{"compound": "WZn7", "space_group": "I4/mmm", "method": "PET-OMat-S (machine-learned potential)", "lowest Γ-point phonon frequency excluding acoustic modes (imaginary reported as negative) [cm^-1]": 93.31}
{"compound": "Cu2Ni3Ru", "space_group": "P3m1, No. 156", "method": "PET-OMat-S (machine-learned potential)", "lowest Γ-point phonon frequency excluding acoustic modes (imaginary reported as negative) [cm^-1]": 63.94}
{"compound": "BLaPt3", "space_group": "P4mm, No. 99", "method": "PET-OMat-S (machine-learned potential)", "lowest Γ-point phonon frequency excluding acoustic modes (imaginary reported as negative) [cm^-1]": 75.10}
{"compound": "NNbRu", "space_group": "P4/nmm, No. 129", "method": "GGA-PBEsol", "lowest Γ-point phonon frequency excluding acoustic modes (imaginary reported as negative) [cm^-1]": 96.95}
{"compound": "CuLa3S7Ti", "space_group": "P63, No. 173", "method": "SevenNet-0 (machine-learned potential)", "lowest Γ-point phonon frequency excluding acoustic modes (imaginary reported as negative) [cm^-1]": 45.35}
{"compound": "AsLuSb", "space_group": "P4/nmm, No. 129", "method": "GGA-PBEsol", "lowest Γ-point phonon frequency excluding acoustic modes (imaginary reported as negative) [cm^-1]": 35.72}
{"compound": "La3Ni2Pd", "space_group": "P4/mmm, No. 123", "method": "MACE-MPA-0 (machine-learned potential)", "lowest Γ-point phonon frequency excluding acoustic modes (imaginary reported as negative) [cm^-1]": 20.61}
{"compound": "AlB6Sb7", "space_group": "R3", "method": "PET-OMat-S (machine-learned potential)", "lowest Γ-point phonon frequency excluding acoustic modes (imaginary reported as negative) [cm^-1]": 106.1}
{"compound": "AsInSn", "space_group": "I4mm, No. 107", "method": "r²SCAN", "lowest Γ-point phonon frequency excluding acoustic modes (imaginary reported as negative) [cm^-1]": 16.98}
{"compound": "Ba5Pt2Sn", "space_group": "I4/mcm", "method": "SevenNet-l3i5 (machine-learned potential)", "lowest Γ-point phonon frequency excluding acoustic modes (imaginary reported as negative) [cm^-1]": 29.34}
{"compound": "GaN8Sc6Y", "space_group": "C2, No. 5", "method": "PET-OMAD-S (machine-learned potential)", "lowest Γ-point phonon frequency excluding acoustic modes (imaginary reported as negative) [cm^-1]": 82.59}
{"compound": "BeCu4S5", "space_group": "R3m, No. 160", "method": "PET-OMat-S (machine-learned potential)", "lowest Γ-point phonon frequency excluding acoustic modes (imaginary reported as negative) [cm^-1]": 45.20}